With r2SCAN, we obtain for Au2Ag2Ga (C2/c) a ΔH_f of -0.08 eV/atom.
With PBEsol, we obtain for Y3NiAg2 (P4/mmm) a ΔH_f of -0.34 eV/atom.
With r2SCAN, we obtain for monoclinic Be2ZnCd2SSe4 (Cm) (P1 ordered phase, 50% dissimilar pairs) a ΔH_f of -0.81 eV/atom.
Calculations on tetragonal Pt4Ni4Ga (I4/mmm) with MACE-MPA-0 (machine-learned potential) yield a ΔH_f of -0.24 eV/atom.
With HSE06, we obtain for monoclinic Zr4V4SiGe3 (Pm) a ΔH_f of -0.80 eV/atom.
With SCAN+rVV10, we obtain for orthorhombic Hf2InSi2 (Immm) (remark: doubtful: it includes the strain energy of another functional's geometry) a ΔH_f of -0.41 eV/atom.
Calculations on cubic CrPt2Sn (Fm-3m) with optB86b-vdW (remark: not the ground state; doubtful: it includes the strain energy of another functional's geometry) yield a ΔH_f of -0.19 eV/atom.
With AM05, we obtain for tetragonal Ba2Pt3AgSn4 (P-4m2) a ΔH_f of -0.69 eV/atom.
Calculations on rhombohedral Ga2Al5As7 (R3m) with r2SCAN yield a ΔH_f of -0.58 eV/atom.
With vdW-DF2, we obtain for trigonal WCrSi4C6 (P3m1) (remark: doubtful: it includes the strain energy of another functional's geometry) a ΔH_f of 0.05 eV/atom.
Calculations on Mg2AuInS4 (I-42m) with r2SCAN+D3(BJ) (remark: doubtful: it includes the strain energy of another functional's geometry) yield a ΔH_f of -1.06 eV/atom.
Calculations on tetragonal TlAlPAs (I41md) with r2SCAN yield a ΔH_f of 0.01 eV/atom.
With LDA, we obtain for cubic VGaF3 (Pm-3m) (remark: doubtful: it includes the strain energy of another functional's geometry) a ΔH_f of -2.08 eV/atom.
Calculations on cubic CrHf2Pd (Fm-3m) with RPA@PBEsol (remark: doubtful: it includes the strain energy of another functional's geometry) yield a ΔH_f of -0.25 eV/atom.
With PBEsol, we obtain for orthorhombic Pt5Ni3 (Cmmm) a ΔH_f of -0.07 eV/atom.
With BLYP, we obtain for Mn2Co3Zn (P-3m1) (remark: doubtful: it includes the strain energy of another functional's geometry) a ΔH_f of -0.05 eV/atom.
Calculations on trigonal YAlI (P-3m1) with rev-vdW-DF2 yield a ΔH_f of -1.09 eV/atom.
With PBEsol, we obtain for tetragonal CrFeAl (I4mm) a ΔH_f of -0.20 eV/atom.
Calculations on orthorhombic Pt2CuSi (Fmmm) with PBEsol yield a ΔH_f of -0.46 eV/atom.
With r2SCAN, we obtain for NbRu2Ag (P4/mmm) a ΔH_f of 0.11 eV/atom.
With PBEsol+D3(BJ), we obtain for Pu2Au2In (P4/mbm) (remark: not the ground state) a ΔH_f of -0.26 eV/atom.
With AM05, we obtain for Co2PtNi3 (P3m1) (remark: doubtful: it includes the strain energy of another functional's geometry) a ΔH_f of 0.06 eV/atom.
With optB88-vdW, we obtain for monoclinic K4IrS4 (C2/m) (remark: not the ground state; doubtful: it includes the strain energy of another functional's geometry) a ΔH_f of -0.93 eV/atom.
Calculations on orthorhombic CrIr3Rh2 (Amm2) with MACE-MPA-0 (machine-learned potential) yield a ΔH_f of -0.08 eV/atom.